According to r²SCAN, NbV3Mo2 [P4/mmm] has a rigidity modulus of 33.9 GPa, a Young's modulus (Y) of 96.5 GPa, a Poisson's ratio σ of 0.42, a mass density of 8.21 g/cm3, a B of 211 GPa and a universal anisotropy index A^U of 3.8.
At the r2SCAN+U level, trigonal LiYMo₃O₈ [P3m1, no. 156] shows a formation energy from the elements of -2.38 eV/atom.
At the r²SCAN level, orthorhombic Ca₄Cu₃Au [Pmm2, no. 25] shows a volume of 24.1 A^3/atom.
At the r2SCAN+rVV10 level, monoclinic P₂Se [Pm, no. 6] shows a conduction-band effective mass of 0.63 mₑ.
At the r2SCAN shifted to the HSE06 gap level, monoclinic AcAl(PO₄)₂ [C2/m, no. 12] shows a static index of refraction (electronic only) of 1.68, a high-frequency dielectric constant ε∞ of 2.81, a n(589 nm) of 1.69, a Δn(λ → ∞) of 0.037, a refractive-index anisotropy at 589 nm of 0.038 and an Abbe number (νd) of 80.
At the r2SCAN+rVV10 level, monoclinic C₉H₇Br₂NO₂ [Cc, no. 9] shows a n(N 2p) per atom summed over filled states of 3.5, a DOS-weighted average of E − E_VBM over occupied N 2p states of -3.93 eV, a n(Br 4p) per atom summed over filled states of 5.0 and a DOS-weighted average of E − E_VBM over occupied Br 4p states of -2.75 eV.
According to HSE06, tetragonal CuAgAu₂ [P4/mmm, no. 123] has a calculated band gap Eg of 0.00 eV.
At the r²SCAN level, orthorhombic CaGaP [Pnma, no. 62] shows a bulk modulus K of 58 GPa.